Calculations on lanthanum diantimonide in Cmce, No. 64 with r2SCAN yield a net magnetic moment μ of 0.00 μB per atom.

Calculations on Hf4Os3Ir in I4/mmm with r2SCAN yield a calculated bandgap energy of 0.00 eV.

Calculations on rhodium orthovanadate in I4_1md, No. 109 with r2SCAN+rVV10 yield a ρ of 6.00 g/cm³, an energy above the lowest-energy combination of other phases of 18 meV/atom and a cohesive energy Ec of 5.58 eV per atom.

Calculations on LiLa2MnO6 in R-3 with r2SCAN+U yield a volume per atom of 11.4 Å³ per atom.